Computed values

Task: estimate the r²SCAN, against HSE06's band edges result for a substitutional rhodium impurity at the germanium site in Ba₅Ge₂N₆ [#15].
Answer: donor ionisation energy (E_C − E_D) 0.83 eV, acceptor ionization energy ΔE_A from the valence band edge 1.65 eV and deepest defect level measured from the nearest band edge 0.91 eV

Q: What does r²SCAN, against HSE06's band edges give for a substitutional vanadium impurity at the zirconium site in Bi₂ZrO₅ [#62]?
A: The donor ionisation energy (E_C − E_D) is 1.68 eV, the acceptor ionization energy ΔE_A from the valence band edge is 1.33 eV and the deepest defect level measured from the nearest band edge is 1.08 eV.